{"compound": "an O vacancy near the interface of amorphous SiO2 on amorphous InGaZnO4", "system": "4.1 Å into the amorphous SiO2 from interface 1, at a site bonded to 2 Si", "method": "HISS", "remark": "one site in one model; shallow levels aren't counted", "stable charge across the gap of amorphous InGaZnO4 [e]": 2}